Computed values

reaction Ni(tmeda)Cl2* → Ni(CH3N(CH2)CH2CH2N(CH3)CH3)Cl2* + H* on Al/Ni-terminated NiAl(110) precovered with 11.0 H per nm², 1.64 nm² cell, tmeda: tetramethylethylenediamine by rev-vdW-DF2 (remark: this method missed its lab check on clean surfaces' barriers) -> activation barrier relative to the adsorbed reactant 1.64 eV, E_TS(covered) − E_TS(clean), both relative to the gas phase 0.11 eV
*HCHO → *HCO + *H on CH3*-precovered Ru(0001), 5.9 CH3* nm⁻², slab area 1.02 × 10⁻¹⁴ cm² per cell by rev-vdW-DF2 (remark: this method missed its lab check on clean surfaces' barriers) -> activation barrier relative to the adsorbed reactant 0.12 eV, E_TS(covered) − E_TS(clean), both relative to the gas phase 0.24 eV
the reaction Ir(CH2CHCH2)3* → Ir(CH2CHCH2)2* + CH2CHCH2* on Ir(111) precovered with 3.7 NH per nm², 1.61 nm² cell by optB88-vdW//rev-vdW-DF2 (remark: the same calculation in rev-vdW-DF2 missed its lab check on clean surfaces' barriers; the layer rearranges into a lower form than its reference; counts from the reactant's rearranged layer; the top may be too high, as its layer is in a higher form than the reactant's; the search may have missed a lower arrangement of the layer; DFT didn't follow the whole path; the saddle is mainly another motion than the bond's breaking) -> activation barrier relative to the adsorbed reactant 0.83 eV
the reaction Cu(hfac)(cod)* → Cu(CF3C(O)CC(CF3)O)(cod)* + H* on Al-terminated θ-CuAl2(001) precovered with 13.7 H per nm², 1.83 nm² cell, cod: 1,5-cyclooctadiene, hfac: hexafluoroacetylacetonate by optB88-vdW//rev-vdW-DF2 (remark: the same calculation in rev-vdW-DF2 missed its lab check on clean surfaces' barriers; the surface itself rearranges; the layer rearranges into a higher form than its reference, and a lower one may exist; an adsorbed state may be short-lived; it may split as it lands; may include a further rebuilding of the surface) -> activation barrier relative to the adsorbed reactant 2.98 eV
the reaction CH3OH* → CH3* + OH* on Mo(110) precovered with 2.3 (Cp) per nm², 1.75 nm² cell by optB88-vdW//rev-vdW-DF2 (remark: the same calculation in rev-vdW-DF2 missed its lab check on clean surfaces' barriers) -> activation barrier relative to the adsorbed reactant 0.93 eV, reverse barrier height, E_b,rev, from products at infinite separation on the surface 2.80 eV
reaction Hf(NH2)CpCl* → HfCpCl* + NH2* on Hf/N-terminated HfN(100) by rev-vdW-DF2 (remark: this method missed its lab check) -> activation barrier relative to the adsorbed reactant 1.00 eV
SiH3SiH2* + SiH2* formation from SiH3SiH2SiH2* on the (210) plane of HfSi with a terminating Si layer (unit cell edges b < c < a) by RPBE//rev-vdW-DF2 (remark: an adsorbate has partly split; the saddle has no imaginary mode on a rigid slab) -> activation barrier relative to the adsorbed reactant 0.31 eV
elementary step SiH3N(CH3)2* → N(CH3)2* + SiH3* on the Si-terminated tetragonal WSi2(112) slab bearing 4.8 CH3 species per nm², slab area 1.24 × 10⁻¹⁴ cm² per cell by optB88-vdW//rev-vdW-DF2 (remark: the same calculation in rev-vdW-DF2 missed its lab check on clean surfaces' barriers; the layer rearranges into a higher form than its reference, and a lower one may exist) -> activation barrier relative to the adsorbed reactant 1.11 eV, saddle-point energy with respect to the gaseous reactant 0.68 eV
hydrogen loss from adsorbed SiH3I (SiH3I* → SiH2I* + H*) on the Ni/Si-terminated NiSi(010) slab with bulk axes b < a < c by r2SCAN+rVV10//rev-vdW-DF2 (remark: the same calculation in rev-vdW-DF2 missed its lab check; it probably has a faster way to split) -> activation barrier relative to the adsorbed reactant 0.10 eV, saddle-point energy with respect to the gaseous reactant -1.27 eV
dissociation of adsorbed AlCl3 into adsorbed AlCl2 and adsorbed Cl on the Al-terminated (100) surface of RuAl precovered with 5.6 Cl per nm², slab area 1.07 × 10⁻¹⁴ cm² per cell by RPBE//rev-vdW-DF2 (remark: the saddle has no imaginary mode on a rigid slab; the search may have missed a lower arrangement of the layer) -> activation barrier relative to the adsorbed reactant 0.55 eV
SiH3Cl(ads) → SiH2Cl(ads) + H(ads) on Si-terminated NiSi2(111), CO-precovered at 7.8 nm⁻², slab area 1.15 × 10⁻¹⁴ cm² per cell by optB88-vdW//rev-vdW-DF2 (remark: the same calculation in rev-vdW-DF2 missed its lab check on clean surfaces' barriers; the surface itself rearranges; the layer rearranges into a lower form than its reference; an adsorbed state may be short-lived; the layer has a lower arrangement that the search missed; counts from the reactant's rearranged layer; the layer is metastable) -> activation barrier relative to the adsorbed reactant 1.10 eV
the reaction CCHC(O)O* → CCHCO* + O* on Pt(111) by r2SCAN+rVV10//rev-vdW-DF2 (remark: the same calculation in rev-vdW-DF2 missed its lab check) -> activation barrier relative to the adsorbed reactant 1.23 eV
elementary step Si2Cl6* → SiCl2SiCl3* + Cl* on the Si termination of NbSi2(10-12) at 5.2 nm⁻² I precoverage, slab area 1.53 × 10⁻¹⁴ cm² per cell by RPBE//rev-vdW-DF2 (remark: DFT didn't follow the whole path; the reactant is unbound in this method, so this means little) -> activation barrier relative to the adsorbed reactant 2.08 eV
the reaction CH3OH* → CH3* + OH* on Rh(100) by optB88-vdW//rev-vdW-DF2 (remark: the same calculation in rev-vdW-DF2 missed its lab check) -> activation barrier relative to the adsorbed reactant 1.40 eV, saddle-point energy with respect to the gaseous reactant 0.69 eV
reaction cyclo[CH(SiH2)CHCHCHCH]* → cyclo[CH(SiH)CHCHCHCH]* + H* on Si-terminated Mo5Si3(110) by r2SCAN+rVV10//rev-vdW-DF2 (remark: the same calculation in rev-vdW-DF2 missed its lab check) -> activation barrier relative to the adsorbed reactant 0.58 eV
the reaction ZrHCpCl2* → ZrCpCl2* + H* on Al-terminated D023-ZrAl3(110) by optB88-vdW//rev-vdW-DF2 (remark: the same calculation in rev-vdW-DF2 missed its lab check) -> activation barrier relative to the adsorbed reactant 0.47 eV